DFT results

Sr2TeBr2 (space group R-3m) by r2SCAN (remark: doubtful: it includes the strain energy of another functional's geometry) -> energy of formation -2.32 eV per atom
Ti3HfC2N2 (space group P4mm), (110) surface, 10.9 Å thick film by vdW-DF-C09 -> work function 3.27 eV
YCaS2 (space group C2/m) by r2SCAN -> volume 21.9 Å³ per atom
Sn2HgBi2 (space group P-1) by PBEsol -> density of states within about 0.2 eV of the Fermi level 0.479 states/eV per atom, shear modulus (Hill average) 15.83 GPa, Young's modulus (Hill average) 43.06 GPa, Poisson's ratio (Hill average) 0.360, longitudinal speed of sound in a polycrystal 2.681 km/s, transverse speed of sound in a polycrystal 1.254 km/s
In2Rh3Nb (space group P4/mmm) by TM -> volume 16.1 Å³ per atom
SrLiP (space group P6_3/mmc), (11-20) surface, 4.3 Å thick film by HSE06 -> mean distance to the nearest neighbour 2.569 Å, distance between the film's outermost nuclei 2.604 Å, shortest distance between two atoms 2.354 Å
AuAgCs8Br6 (space group Immm) by MS-B86bl -> calculated band gap 2.76 eV
Au3MnTi4 (space group P4/mmm), neutral titanium-on-gold antisite (TiAu) (13-fold site), 32-atom supercell by PBEsol -> density of states within about 0.4 eV of the Fermi level 1.010 states/eV per atom, spin polarisation near the Fermi level -0.18 %, largest spin moment on one atom 0.426 μB
PbMg2S3, (11-20)-cut slab, ~8 Å thick, indexed on the ordered crystal's axes by HSE06 -> electron affinity 2.94 eV
body-centered cubic V, (111) surface, 7.7 Å thick film by HSE06 -> density of states within about 0.2 eV of the Fermi level 0.872 states/eV per atom
PdCoGe2Si2 (space group R3m), indium on the silicon site (InSi) (4-fold site), sublattice concentration 1/8 by PBEsol -> substitution energy 0.46 eV
Al2Ni2PtCo (space group P4mm), zinc on the cobalt site (ZnCo), sublattice concentration 1/4 by PBEsol -> density of states within about 0.4 eV of the Fermi level 0.729 states/eV per atom, spin polarisation near the Fermi level -18.92 %, net spin moment of the cell 3.088 μB, largest spin moment on one atom 1.236 μB
CdHg2STe2 (space group Imm2), (100) surface, 11.2 Å film by PBEsol -> surface energy 0.22 J/m²
InClBr2 (space group P1), two-dimensional (2D) nanosheet, 2-layer-thick film by PET-MAD-S 1.6+D3(BJ) (machine-learned potential) -> cleavage energy 0.21 J/m²
Ru6Ti2C (space group Fm-3m) by vdW-DF-cx -> density of states within about 0.4 eV of the Fermi level 1.018 states/eV per atom
Ba2Al2P2N (space group I4/mmm) by r2SCAN -> volume 25.0 Å³ per atom
W3Si5C8 (space group Pm), germanium on the carbon site (GeC) (site 7 of 8), sublattice concentration 1/16 by PBEsol -> density of states within about 0.4 eV of the Fermi level 0.358 states/eV per atom
PbCsIBr2 (space group Cmc2_1) by BEEF-vdW -> energy of formation -1.44 eV per atom
CoCa5O6 (space group C2/m), neutral interstitial hydrogen atom (H_i), relative to the pure elements, supercell of 36 atoms by SOGGA11 (remark: doubtful: it includes the strain energy of another functional's geometry) -> defect formation energy 0.59 eV
Heusler GaMnCo2 (space group Fm-3m), (110) surface, 8.0 Å thick film by PBEsol -> mean distance to the nearest neighbour 2.392 Å, distance between the film's outermost nuclei 6.260 Å, shortest distance between two atoms 2.339 Å
Al6RuSi2 (space group P-62m), (10-10) surface, 11.7 Å thick film by MS1 -> density of states within about 0.2 eV of the Fermi level 0.205 states/eV per atom
zinc-blende ZnTe, phosphorus on the zinc site (PZn), sublattice concentration 1/16 by r2SCAN -> lattice constant a 6.140 Å, mean distance from the doped site to its 4 nearest neighbours 2.795 Å, change in volume per atom 1.318 %
Sn3TaSSe7 (space group Pm), neutral interstitial oxygen atom (O_i), 24-atom supercell by PBEsol -> density of states within about 0.4 eV of the Fermi level 0.199 states/eV per atom
Al2O3 (space group C2/c), (010) surface, 11.5 Å thick film by r2SCAN -> electron affinity 3.09 eV [measured: Al2O3 (amorphous): electron affinity = 3 eV]